CaAu4Cd2 (I4/mmm), Pt substituting for Au, 1 in 16 by r2SCAN -> a-axis length 7.138 angstrom, lattice parameter c 5.551 angstrom, average nearest-neighbor distance at the 11-coordinate dopant site 2.971 angstrom, relative change in volume per atom -0.531 %
Ga4B4P5TeSb2 (P1), middle dopant pair by r2SCAN -> a-axis length 7.500 angstrom, length of lattice vector b 8.357 angstrom, lattice parameter c 9.774 angstrom, d_min(Te–Te) 4.057 angstrom
AgOF (C2/m) by r2SCAN -> a-axis length 4.808 angstrom, length of lattice vector b 4.802 angstrom, lattice parameter c 7.603 angstrom, theoretical density 5.514 g cm⁻³, mean nearest-neighbour (NN) spacing 1.893 angstrom, lattice angle β of the conventional cell 101.3 deg
Al2CS (P-4m2) by r2SCAN -> a-axis length 3.440 angstrom, lattice parameter c 5.124 angstrom